DFT results

formula & space group & case & theory & result \\
\hline
NbRu3Si2 & P4/mmm & W substituting for Nb, 1 in 4 & r2SCAN meta-GGA & a-axis length 2.897 Å; c 9.544 Å; ⟨d⟩ from the doped site to its 14 NNs 2.886 Å; volume change per atom -0.673 % \\
S4 Sn1 V1 & Pmn2$_1$ & - & r2SCAN+D3(BJ) & a-axis length 3.466 Å; b lattice parameter 6.236 Å; c 11.49 Å; mass per unit volume 3.982 g/cm³; ⟨d$_{NN}$⟩ 2.408 Å; average spacing between neighboring layers 5.747 Å \\